{"formula": "CsK2Sc(PO4)2", "sg": "No. 164", "xc": "DFT (r2SCAN)", "vibrational free energy at 50 K [meV/atom]": 75, "vibrational free energy at 100 K [meV/atom]": 73, "vibrational free energy at 200 K [meV/atom]": 61, "vibrational free energy at 298 K [meV/atom]": 41, "vibrational free energy at 600 K [meV/atom]": -53, "vibrational free energy at 1000 K [meV/atom]": -232}
{"formula": "BaIrIn4", "sg": "Pmma", "xc": "DFT (r2SCAN)", "vibrational free energy at 50 K [meV/atom]": 17, "vibrational free energy at 100 K [meV/atom]": 10, "vibrational free energy at 200 K [meV/atom]": -20, "vibrational free energy at 298 K [meV/atom]": -61, "vibrational free energy at 600 K [meV/atom]": -233, "vibrational free energy at 1000 K [meV/atom]": -521}
{"formula": "příbramite (CuSbSe2)", "sg": "Pnma", "xc": "r2SCAN+rVV10", "vibrational free energy at 50 K [meV/atom]": 22, "vibrational free energy at 100 K [meV/atom]": 16, "vibrational free energy at 200 K [meV/atom]": -10, "vibrational free energy at 298 K [meV/atom]": -48, "vibrational free energy at 600 K [meV/atom]": -207, "vibrational free energy at 1000 K [meV/atom]": -477}
{"formula": "MoPt2-type WPt2", "xc": "DFT (r2SCAN)", "vibrational free energy at 50 K [meV/atom]": 24, "vibrational free energy at 100 K [meV/atom]": 20, "vibrational free energy at 200 K [meV/atom]": -2, "vibrational free energy at 298 K [meV/atom]": -35, "vibrational free energy at 600 K [meV/atom]": -182, "vibrational free energy at 1000 K [meV/atom]": -436}